First-principles data

H-terminated Si(111) (one H per surface Si) after addition of 1.7 HCl per nm², recoil ejection of H from the surface, single recoil event of 4.131 eV, outermost H knocked outward at 0° to the surface normal, 1 H-Si bond to the substrate, 1.15 nm² supercell at 0 K
functional: r2SCAN molecular dynamics
H kinetic energy perpendicular to the surface at 1.98 fs: 3.30 eV
H kinetic energy perpendicular to the surface at 4.34 fs: 1.89 eV
H kinetic energy perpendicular to the surface at 7.51 fs: 0.86 eV
H kinetic energy perpendicular to the surface at 11.71 fs: 0.44 eV
H kinetic energy perpendicular to the surface at 18.8 fs: 0.22 eV